Compound & Case & Method & Remark & C_Q(¹⁷O) [MHz] \\
\hline
amorphous InGaZnO4 (cooled at 3 K/ps) & O atom (bonded to 1 In, 1 Ga and 2 Zn at 1.91 to 2.13 Å), defect-free, quenched sample 1 & LAK on r2SCAN geometries & such values missed their lab check; a learned potential made the glass & -2.83 \\